compound, system, method, remark, result
"W native oxide, modeled as a-WO3 with 4.1 OH/nm²", "MoO2Cl2 adsorbed on a full inhibitor layer of trimethoxy(propyl)silane (bound by Si(nPr)(OMe)3 + H* → SiC5H13O2* + CH4O; 2.0 per nm²), less one molecule per cell,, 1.46 nm² supercell", HSE06-D3(BJ)//r²SCAN+rVV10, not checked against measurements; one patch of a glass that a learned potential made, molecular adsorption energy (negative if bound) -0.89 eV
clean Ru(0001), "reaction Ru(acac)3 → Ru(acac)2* + acac* (Ru(acac)3 = tris(acetylacetonato)ruthenium) at a full inhibitor layer of aniline (bound by aniline → C6H6N* + ½ H2; 1.9 per nm²), less one molecule per cell,, 1.57 nm² supercell", rev-vdW-DF2//r²SCAN+rVV10, not checked against measurements, "E_TS − E(separated reactants) -1.65 eV; activation barrier from the adsorbed state 0.90 eV; transition-state destabilization by the inhibitor (positive if raised), inhibited minus uninhibited surface at their respective best sites 1.47 eV"
"Si0.5Ge0.5(100)-(2×1), with one H on each dimer atom", "reaction Ge-H* + Si3H8 → Ge-SiH(SiH3)2* + H2, 1.22 nm² cell, gas at 10 Pa", transition-state theory on ωB97M-V//r²SCAN+rVV10, r2SCAN+rVV10 missed its lab check on sticking probabilities; one random arrangement of the alloy, "Arrhenius activation energy referenced to the adsorbed state at 250 °C 2.21 eV; log10(k/s⁻¹) from the adsorbed state at 250 °C -8.6; log k_b (base 10, backward reaction, s⁻¹) at 250 °C -12.3; log10 of the reaction probability per impingement at T = 250 °C -20.5"
clean TiN(100), "reaction Y(MeCp)3 → Y(MeCp)2* + MeCp* (Y(MeCp)3 = tris(methylcyclopentadienyl)yttrium) at a full inhibitor layer of aniline (bound by aniline → C6H6N* + ½ H2; 4.5 per nm²), 1.78 nm² supercell, gas pressure 10 Pa", transition-state theory on optB88-vdW//r²SCAN+rVV10, "not checked against measurements; a surface atom is drawn up, over an unknown barrier; from a constrained structure, not a true saddle; its electronic state is in doubt; with estimated vibrations", log10(k/s⁻¹) from the adsorbed state at 250 °C -39.4
"model Ru native oxide: disordered RuO2 overlayer on Ru(0001), 3.8 OH per nm²", "reaction O-H* + Hf(NMe2)4 → O-Hf(NMe2)3* + HNMe2 (Hf(NMe2)4 = tetrakis(dimethylamido)hafnium) at a full inhibitor layer of acetylacetone (enol) (bound by Hacac + OH* → C5H7O2* + H2O; 2.5 per nm²), 1.57 nm² supercell, gas pressure 10 Pa", transition-state theory on optB88-vdW//r²SCAN+rVV10, not checked against measurements; an upper limit; its electronic state is in doubt; one patch of a glass that a learned potential made; with estimated vibrations, "Arrhenius activation energy referenced to the adsorbed state at 250 °C 0.45 eV; log10(k/s⁻¹) from the adsorbed state at 250 °C 8.8; log k_b (base 10, backward reaction, s⁻¹) at 250 °C 12.6; log10 of the reaction probability per impingement at T = 250 °C 0.0"
amorphous HfO2 with 6.7 OH per nm², "(cyclopentadienyl)tris(dimethylamido)hafnium adsorbed on a full inhibitor layer of 1,2,4-triazole (bound by triazole + OH* → C2H2N3* + H2O; 4.2 per nm²), 1.19 nm² cell", optB88-vdW//r²SCAN+rVV10, not checked against measurements; one patch of a glass that a learned potential made, molecular adsorption energy (negative if bound) -1.18 eV
clean Mo(110), "reaction Ru(cymene)(chd) → Ru(cymene)* + chd* (Ru(cymene)(chd) = (1,3-cyclohexadiene)(p-cymene)ruthenium), 1.12 nm² supercell", rev-vdW-DF2//r²SCAN+rVV10, not checked against measurements, "reaction energy with the products still adsorbed and the surface annealed, referenced to the separated reactants -4.13 eV"
clean Cu(110), "reaction [C6H6N]* + HfCl4 → Cl* + [C6H6N]HfCl3* at a full inhibitor layer of aniline (bound by aniline → C6H6N* + ½ H2; 3.7 per nm²), 1.08 nm² supercell", r²SCAN+rVV10, not checked against measurements, reaction energy from the separated reactants to the adsorbed products -0.38 eV